formula & symmetry & case & experiment & functional & remark & result \\
\hline
Cd$_{3}$HgTe$_{4}$ & Pm & - & - & Stillinger-Weber (force field) & - & mean atomic volume 33.9 Å³/atom \\
InS$_{2}$Se$_{2}$Ta & - & two-dimensional crystal & - & PBEsol & doubtful: it includes the strain energy of another functional's geometry & E$_{f}$ -0.61 eV/atom \\
L12 MnNi3 & Pm-3m & -2.25% biaxial strain in the (001) plane & unstrained MnNi3 (Cu3Au type, Pm-3m): saturation moment per atom = 1.1 μB (0 K, ordered) & RPBE & - & net magnetic moment μ 1.17 Bohr magnetons per atom \\
NbO$_{6}$Pb$_{2}$Ti & P4/mmm & -1.5% uniaxial strain along [110] & - & PW91 & - & density of states within about 0.2 eV of the Fermi energy 0.254 states/eV per atom; uniaxial stress σ (positive in tension) -2.405 GPa \\
C$_{4}$HfMo$_{2}$Ti & C2/m & -3% uniaxial strain along [010], other dimensions held & - & PBE+rVV10L & - & density of states within about 0.2 eV of the Fermi energy 0.276 states/eV per atom \\
LaLi$_{3}$ & Fm-3m & - & - & WC & - & density of states within about 0.2 eV of the Fermi energy 1.239 states/eV per atom; ⟨v$_{F}$⟩ 2.067 10⁵ m/s \\
HfO$_{6}$SnZr & P3m1 & - & - & PW91 & - & electron effective mass 0.70 m_e \\
BaLaGaO4 & I4mm & +3% uniaxial strain along [001] & - & PBE & doubtful & ⟨d$_{NN}$⟩ 2.153 angstrom; distance from O to its farthest first-shell neighbor 2.679 angstrom \\
GePbSi$_{6}$ & P3m1 & - & - & r2SCAN & - & density of states within about 0.2 eV of the Fermi energy 0.128 states/eV per atom \\
Al$_{2}$GaN$_{3}$ & Cm & +1.5% biaxial strain in the (010) plane, other dimensions held & - & PBEsol & - & hole conductivity effective mass (directional harmonic mean) 0.646 m_e; strain energy 6.765 meV/atom; direction-averaged in-plane stress σ$_{ip}$ (positive for tension) 6.707 GPa \\
BaSrTi2O6 & I4mm & -2% biaxial strain in the (100) plane & - & PET-OMat-S (machine-learned potential) & - & mean atomic volume 12.6 Å³/atom \\
sodium metagermanate & Cmc2$_{1}$ & +1.5% biaxial strain in the (001) plane & - & PET-OMat-S (machine-learned potential) & - & strain energy 2.192 meV/atom; direction-averaged in-plane stress σ$_{ip}$ (positive for tension) 1.590 GPa \\